First-principles data

r2SCAN gives an O atom (bonded to 3 Ga; 3.34 Å from the defect) at interstitial H (charge -1; as H on metal; nearest metals Ga at 1.6 Å, In at 1.9 Å, Ga at 2.9 Å, In at 3.3 Å and Ga at 3.4 Å) in amorphous In-Ga-Zn oxide (In:Ga:Zn = 2:3:1) (remark: such values missed their lab check; a learned potential made the glass; usually not the lowest form at this charge; includes a lasting rearrangement of the glass) a quadrupole coupling C_Q of ¹⁷O of 6.42 MHz and a field-gradient asymmetry η of 0.12.
rev-vdW-DF2//r²SCAN+rVV10 predicts that Zr(NMe2)4 adsorbed on Si(100)-(2×1), with one NH2 and one H on each dimer, and every NH2 on the same side of the row (intact molecule, surface coverage 0.85 nm^-2) (remark: not checked against measurements) has an adsorption energy (negative if bound) of -0.86 eV.
HISS predicts that a substitutional Sr impurity at the Hf site next to an O vacancy (Sr_Hf–V_O) in m-HfO2 (O site in a shell of 3 Hf, mean radius 2.08 Å, charge states +2 and +1 with net moments of 0 μB and 1 μB respectively, the +1 state being metastable) (remark: one charge is never the lowest (negative U); such values missed their lab check) has a relaxation energy (charge +2, from the geometry of charge +1) of 1.39 eV, a Huang Rhys factor (charge +2, from the geometry of charge +1) of 45, an effective phonon energy (charge +2, along the +2/+1 configuration coordinate) of 27 meV, a relaxation energy (charge +1, from the geometry of charge +2) of 1.42 eV, a Huang Rhys factor (charge +1, from the geometry of charge +2) of 43 and an effective phonon energy (charge +1, along the +2/+1 configuration coordinate) of 29 meV.
DD-PBE0 predicts that an interstitial N2 molecule in a-InGaZnO of composition In:Ga:Zn = 2:2:1 (void-adjacent site where it sits as molecular N2 in charge state 0, neither N bonded to a metal, E_F at the CBM, relative to N2 gas) (remark: a learned potential made the glass; not checked against measurements; without dispersion; one site in one model; includes a lasting rearrangement of the glass) has a formation energy (charge 0) of 1.18 eV.
LAK with a full core hole on r²SCAN geometries predicts that an O atom (neighbours Ga at 1.80 Å (which has 4 O), Zn at 1.95 Å (4 O), Zn at 1.98 Å (4 O); 3.4 Å from the defect) at an O vacancy (charge 0; the missing O was bonded to 2 Ga and 1 Zn; nearest metals Ga at 1.5 Å, Ga at 1.7 Å, Zn at 2.5 Å, Ga at 3.5 Å and Ga at 3.8 Å) in amorphous Ga-Zn oxide (Ga:Zn = 1:1) (remark: such values missed their lab check; a learned potential made the glass) has a shift of the onset of the O K-edge absorption (relative to the same atom without the defect) of -0.35 eV and a shift of the centroid of the O K-edge absorption (relative to the same atom without the defect) of 0.13 eV.
HSE06 on r²SCAN geometries predicts that ZnSe (F-43m) with 6.25% of the Se atoms replaced by As (1.4×10²¹ cm⁻³) (regularly spaced neutral dopants, constrained to the pristine r2SCAN cell, no SO coupling) (remark: this method missed its lab check) has a rise of the absorption edge (undoped host with as many holes in rigid bands) of 0.441 eV, an optical effective mass (undoped host with as many holes in rigid bands) of 0.693 m_e and a unscreened plasma energy (undoped host with as many holes in rigid bands) of 1.65 eV.
rev-vdW-DF2 gives SiFN(CH3)2* → N(CH3)2* + SiF* on the Si-terminated HfSi(210) surface (b < c < a) (remark: not checked against measurements) a reaction energy (each species adsorbed separately) of 0.81 eV.
HISS predicts that V_O plus 2 N replacing 2 neighboring O, near the a-Al2O3/a-SiO2 heterointerface (a-Al2O3 side of interface 1, d = 1.2 Å) (remark: one site in one model; one charge is only metastable; includes a wider rearrangement of the stack; an unsure charge correction; the same calculation in HSE06 missed its lab check) has a transition level above valence band of amorphous Al2O3 (-2/-3) of 8.22 eV.